DFT results

Compound & Method & Resistivity from phonons at 300 K (in the basal plane) [μΩ cm] & Resistivity from phonons at 300 K (along c) [μΩ cm] & Electron-phonon coupling constant λ & Electrons' mean free path at 300 K [nm] & experimental value \\
\hline
hexagonal B2Hf & DFT-PBEsol & 4.430 & 5.500 & 0.122 & 48.56 & resistivity 10 μΩ cm, resistivity 9 μΩ cm (hexagonal) \\